formula & symmetry & case & theory & remark & E$_{surf}$ [J m⁻²] \\
\hline
tetragonal MgY$_2$Sc & P4mm & (110) slab, 7.4 Å thick film & HISS & doubtful: it includes the strain energy of another functional's geometry & 1.05 \\
Fe7Co2 & P-3m1 & (10-10) surface, 13.7 Å film & MEAM (force field) & - & 2.50 \\
Ti3W3Al2 & R32 & (10-10) surface, 8.2 Å film & EAM (force field) & - & 1.50 \\
orthorhombic ScCoP & Pnma & (010) slab, 7.4 Å thick film & HISS & doubtful: it includes the strain energy of another functional's geometry & 2.00 \\
orthorhombic V$_5$Ge & Cmmm & (100) slab, 8.2 Å thick film & BLYP & doubtful: it includes the strain energy of another functional's geometry & 1.83 \\
AuAg8 & I4/mmm & (100) surface, 8.6 Å film & HSE06 & doubtful: it includes the strain energy of another functional's geometry & 0.92 \\
orthorhombic V$_2$FeGa & Ama2 & (110) slab, 3.7 Å thick film & r²SCAN & - & 2.30 \\
tetragonal WVO$_4$ & P$\bar{4}$2$_1$m & (100) slab, 9.4 Å thick film & rMS-RPBEl & doubtful: it includes the strain energy of another functional's geometry & 0.83 \\
MnAu5Cu6 & Immm & (001) surface, 5.9 Å film & SevenNet-0 (machine-learned potential) & - & 0.97 \\
cubic CaAlF$_6$ & Fm$\bar{3}$m & (001) slab, 8.1 Å thick film & r²SCAN & - & 0.34 \\
Fe2HfF8 & I-42m & (110) surface, 7.0 Å film & PBEsol & - & 0.59 \\
orthorhombic TiWB$_2$ & Pmc2$_1$ & (010) slab, 4.5 Å thick film & PBEsol & - & 4.19 \\
ZrRhAs & F-43m & (110) surface, 10.7 Å film & LDA & doubtful: it includes the strain energy of another functional's geometry & 2.02 \\
trigonal Fe$_5$Co & P$\bar{3}$m1 & (11$\bar{2}$0) slab, 4.0 Å thick film & PBEsol+SOC & - & 2.74 \\
orthorhombic Hf$_3$NbCN$_2$ & Imm2 & (010) slab, 11.3 Å thick film & GAM & doubtful: it includes the strain energy of another functional's geometry & 1.32 \\
tetragonal YPdAuAg & I$\bar{4}$m2 & (100) slab, 8.3 Å thick film & MS1 & doubtful: it includes the strain energy of another functional's geometry & 1.19 \\
tetragonal MnFe$_2$Ni$_3$ & P4/nmm & (100) slab, 5.2 Å thick film & PET-OMat-S (machine-learned potential) & - & 2.31 \\
cubic TaGe & P2$_1$3 & (001) slab, 7.6 Å thick film & PBEsol & - & 2.14 \\
tetragonal Mg$_2$NiAg & P4/mmm & (110) slab, 15.2 Å thick film & PET-OMat-S (machine-learned potential) & - & 1.00 \\
CaScPt2Al & I-4m2 & (100) surface, 6.2 Å film & rev-vdW-DF2 & doubtful: it includes the strain energy of another functional's geometry & 1.33 \\
MnCo4Al5 & P4/mmm & (110) surface, 6.0 Å film & PBEsol & - & 2.38 \\
hexagonal SrCuAs & P$\bar{6}$m2 & (11$\bar{2}$0) slab, 10.4 Å thick film & vdW-DF2 & doubtful: it includes the strain energy of another functional's geometry & 0.75 \\
Y2Sc3GaN6 & C2/m & (100) surface, 20.6 Å film & HISS & doubtful: it includes the strain energy of another functional's geometry & 0.92 \\
orthorhombic ordered HfTa$_{0.5}$Nb$_{0.5}$Ge & Immm & (001) slab, 7.3 Å thick film & r²SCAN & - & 1.80 \\
hexagonal HfAu$_2$Al & P6$_3$/mmc & (10$\bar{1}$0) slab, 11.4 Å thick film & BEEF-vdW & doubtful: it includes the strain energy of another functional's geometry & 1.63 \\
rhombohedral ordered SrMg$_{0.5}$Zn$_{0.5}$ & R3m & (11$\bar{2}$0) slab, 4.7 Å thick film & r2SCAN+SOC & doubtful: it includes the strain energy of another functional's geometry & 0.50 \\
RbNaO & P4/nmm & (100) surface, 8.1 Å film & HSE06 & - & 0.29 \\
corundum-type In2O3 & R-3c & (11-20) surface, 11.0 Å film & HSE06 & - & 1.38 \\
trigonal CaZn$_2$P$_2$ & P$\bar{3}$m1 & (10$\bar{1}$1) slab, 9.2 Å thick film & PET-OMAD-S (machine-learned potential) & - & 1.05 \\
Pd3AuZn4 & P4/mmm & (110) surface, 10.2 Å film & BEEF-vdW & doubtful: it includes the strain energy of another functional's geometry & 1.04 \\
Cd2OS & Cmc21 & (110) surface, 10.5 Å film & r2SCAN+SOC & doubtful: it includes the strain energy of another functional's geometry & 0.64 \\
monoclinic ordered In$_{0.8}$Al$_{0.2}$As$_{0.6}$Sb$_{0.4}$ & Cm & (010) slab, 6.5 Å thick film & PET-MAD-S 1.6 (machine-learned potential) & - & 0.58 \\